1. hexagonal SnTi3(0001), 4.7-Å-thick slab: GGA-PBEsol surface energy per unit area 1.70 J/m2
2. Ni2Si (I4/mmm): HSEsol calculated bandgap energy 0.00 eV [measured: Ni2Si (Pnma): band gap = 0 eV (metallic, no gap)]
3. ordered ZnS0.2Se0.4Te0.4(0 1 0) (Cm), 8.2-Å-thick slab: HSE E_vac − E_VBM 6.08 eV
4. ReRb2Br6(1 1 1) (Fm-3m), 12.1-Å-thick slab: LDA (remark: not the ground state) total magnetic moment per atom 0.33 μ_B/atom
5. half-Heusler SnPtMn: HSE bulk modulus B0 107 GPa
6. LaRb2CsF6 (C2/m): vdW-DF3-opt1 (remark: doubtful: it includes the strain energy of another functional's geometry) ΔHf -3.38 eV atom⁻¹
7. WCr3Ag2Sc2O16 (P-4m2): GGA-PBEsol electron effective mass 1.47 m0
8. Sn2VMoS8 (P3m1), Te substitutional on S (site 2 of 8), on 1 of 32 sublattice sites: LDA (remark: doubtful: the average over energy may be far from the value at the Fermi level itself, and can even change the other way) spin polarisation of the electronic states near the Fermi level -9.31 %